Calculated properties

Within TPSS, LiAg₂SO₄F (#111) is found to have a formation enthalpy of -1.17 eV per atom.
CuPtAl2 (Pmmm) was studied in PBEsol, where its formation enthalpy equals -0.59 eV per atom.
In₂IClBr₄ (#1) was studied in r2SCAN+rVV10 (remark: doubtful: it includes the strain energy of another functional's geometry), where its formation enthalpy equals -1.20 eV per atom.
MgTi₂Cu₃ (#123) was studied in SOGGA, where its formation enthalpy equals -0.05 eV per atom.
Within vdW-DF-cx, Ti₃WAu₂ (#123) (remark: doubtful: it includes the strain energy of another functional's geometry) is found to have a formation enthalpy of -0.31 eV per atom.
In₃Al₂As₂P₃ (#44) was studied in r2SCAN+D3(BJ), where its formation enthalpy equals -0.47 eV per atom.
Within rev-vdW-DF2, defect chalcopyrite magnesium gallium selenide (remark: doubtful: it includes the strain energy of another functional's geometry) is found to have a formation enthalpy of -0.78 eV per atom.
Cd₃MgS₂Se₂ (#156) was studied in r2SCAN, where its formation enthalpy equals -0.97 eV per atom.
Sc2In2S (R-3m) was studied in HSE06, where its formation enthalpy equals -1.00 eV per atom.
Within optB86b-vdW, SrZnInGa₂ (#44) (remark: doubtful: it includes the strain energy of another functional's geometry) is found to have a formation enthalpy of -0.38 eV per atom.
Cs₂Ag₂ZnHgSe₄ (#21) was studied in PBEsol (remark: doubtful: it relaxed to a cell whose proportions differ from the given one's by over 8%), where its formation enthalpy equals -0.61 eV per atom.
Hf₂NbAg (#123) was studied in HSE06, where its formation enthalpy equals 0.03 eV per atom.